formula; case; theory; remark; binding energy of the Ru 3d5/2 photoemission line (zero at the Fermi level, calibrated using one measured line) [eV]; ΔBE(Ru 3d5/2) vs. the substrate peak [eV]; initial-state contribution to the Ru 3d5/2 core-level shift relative to the substrate peak [eV]; final-state (screening) contribution to the Ru 3d5/2 binding energy shift from the substrate line [eV]
Ru(0001) with a quarter monolayer of atomic oxygen adsorbed at hcp hollows in a (2×2) arrangement; "surface Ru atom (bonded to 9 Ru, and to C of the adsorbate; 1.2 Å below the adsorbate-free surface's top heavy atom; one of 2 alike) beside reacted InMe3 (split into CH3In (on Ru) and 2 × CH3 (on Ru)), areal coverage of 0.99 per square nanometer"; r2SCAN ΔSCF on r2SCAN+rVV10 geometries; "its lab check passed, but had no case like this; other products may be lower"; 279.63; -0.36; -0.32; -0.04